DFT results

Si(110), with one H on each top Si atom, then modified (added HF: 3.2 per nm²), recoil ejection of H from the surface, kick along the outward normal to the H atom, which has 1 H-Si bond to the surface and lies 0.03 Å below the highest atom, 1.25 nm² cell at 0 K, one trajectory after a recoil of 4.369 eV; r2SCAN molecular dynamics; restoring force on the hydrogen atom at t = 1.92 fs 2.61 eV/Å; restoring force on the hydrogen atom at t = 4.2 fs 2.76 eV/Å; restoring force on the hydrogen atom at t = 7.23 fs 1.43 eV/Å; restoring force on the hydrogen atom at t = 11.25 fs 0.70 eV/Å; restoring force on the hydrogen atom at t = 18.03 fs 0.25 eV/Å